{"compound": "dissociation step Mo(HBr)(NH)Br2(ad) → Mo(NH)Br2(ad) + HBr(ad) on β-Mo2N(001) with mixed Mo/N termination", "method": "rev-vdW-DF2", "remark": "this method puts whole depositions too far uphill", "reaction energy (each species adsorbed separately) [eV]": -0.16}